1. CoSb2-type IrN₂, biaxial ε∥ = -2.25%, (100) plane: HSE06 (remark: doubtful: two programs disagree under PBEsol) E_strain 31.22 meV per atom
2. NaCuSe (Cmme), biaxial ε∥ = -1%, (001) plane: MACE-MPA-0 (machine-learned potential) (remark: doubtful: it relaxed to a cell whose proportions differ from the given one's by over 8%) E_strain 0.219 meV per atom, direction-averaged in-plane stress σip (positive for tension) -0.141 GPa
3. alpha-Ga₂O₃, biaxial ε∥ = -2.4%, (10-10) plane: PBEsol E_strain 13.57 meV per atom, direction-averaged in-plane stress σip (positive for tension) -9.171 GPa
4. Pd₇In (I4/mmm), -4.5% [001] uniaxial strain: MACE-MPA-0 (machine-learned potential) E_strain 4.903 meV per atom, uniaxial stress (tension positive) -1.885 GPa
5. Rb₂SiSb₂ (Ibam), biaxial ε∥ = +1%, (010) plane: MACE-MPA-0 (machine-learned potential) E_strain 0.944 meV per atom, direction-averaged in-plane stress σip (positive for tension) 0.374 GPa
6. sellaite (MgF₂), biaxial ε∥ = +1%, (110) plane: CHGNet 0.3.0 (machine-learned potential) E_strain 1.333 meV per atom, direction-averaged in-plane stress σip (positive for tension) 1.918 GPa
7. InGa₃Tl₄Se₈ (P3m1), biaxial ε∥ = +0.5%, (0001) plane: r2SCAN+D3(BJ) E_strain 0.326 meV per atom, direction-averaged in-plane stress σip (positive for tension) 0.408 GPa
8. In3Ga4P6As (R3m), +3% biaxial strain in the (0001) plane: GFN1-xTB (tight binding) E_strain 16.87 meV per atom, direction-averaged in-plane stress σip (positive for tension) 3.627 GPa
9. PdSn₃ (Pmmn), biaxial ε∥ = -1%, (001) plane: PBEsol E_strain 1.142 meV per atom, direction-averaged in-plane stress σip (positive for tension) -0.639 GPa
10. SiGe₃N₄O₂ (P1), biaxial ε∥ = +3%, (001) plane: r2SCAN (remark: doubtful: two programs disagree under PBEsol) E_strain 17.20 meV per atom
11. BeZnSeTe (Pmm2), -3% biaxial strain in the (010) plane: r2SCAN+D3(BJ) E_strain 18.28 meV per atom, direction-averaged in-plane stress σip (positive for tension) -4.274 GPa
12. Ge₇Si (Cm), +0.75% [100] uniaxial strain: rSCAN E_strain 0.564 meV per atom, uniaxial stress (tension positive) 1.118 GPa
13. HfZrSi2C4 (P3m1), +1.5% biaxial strain in the (0001) plane: PET-OMAD-S (machine-learned potential) E_strain 5.770 meV per atom, direction-averaged in-plane stress σip (positive for tension) 4.572 GPa
14. C₆H₁₈AlCl₃N₂ (Pnma), +1% [100] uniaxial strain: r2SCAN+D3(BJ) E_strain 0.023 meV per atom, uniaxial stress (tension positive) 0.052 GPa
15. Cd5ZnSSe5 (P3m1), -3% biaxial strain in the (0001) plane: Stillinger-Weber (force field) E_strain 19.17 meV per atom, direction-averaged in-plane stress σip (positive for tension) -4.013 GPa
16. In₃Ga₂P₂As₃ (Imm2), biaxial ε∥ = -1.2%, (010) plane: r2SCAN E_strain 3.250 meV per atom, direction-averaged in-plane stress σip (positive for tension) -1.712 GPa
17. AgSe₂O₅ (C2/c), -4.5% biaxial strain parallel to (001), zero out-of-plane strain: SevenNet-l3i5+D3(BJ) (machine-learned potential) E_strain 12.01 meV per atom, direction-averaged in-plane stress σip (positive for tension) -3.188 GPa
18. SnHg3S4 (P-43m), +2% biaxial strain in the (001) plane, other dimensions held: PET-OMAD-S+D3(BJ) (machine-learned potential) E_strain 6.670 meV per atom, direction-averaged in-plane stress σip (positive for tension) 2.013 GPa
19. C6H2F4O2 (P21/c), +3% biaxial strain in the (010) plane: r2SCAN+D3(BJ) E_strain 1.836 meV per atom, direction-averaged in-plane stress σip (positive for tension) 0.912 GPa
20. Zn₆S₃Se₂Te (R3m), sheared by +1.5% between the [0001] and [1-100] axes: r2SCAN E_strain 0.412 meV per atom, shear stress τ 0.400 GPa
21. In₂Ga₄AlSb₇ (R3m), biaxial ε∥ = +3%, (11-20) plane: r2SCAN E_strain 17.24 meV per atom, direction-averaged in-plane stress σip (positive for tension) 2.914 GPa
22. VFeCoGa (F-43m), +0.8% [001] uniaxial strain: SevenNet-l3i5 (machine-learned potential) E_strain 0.099 meV per atom, uniaxial stress (tension positive) 0.339 GPa
23. alpha-quartz GeO2 (P3121), -1% uniaxial strain along [0001]: rigid-ion Morse (force field) E_strain 0.190 meV per atom, uniaxial stress (tension positive) -0.374 GPa
24. CdSn5O6, sheet, +0.8% biaxial strain in its plane: r2SCAN E_strain 0.590 meV per atom, mean in-plane stress (σxx + σyy)/2 (negative in compression) 0.484 N/m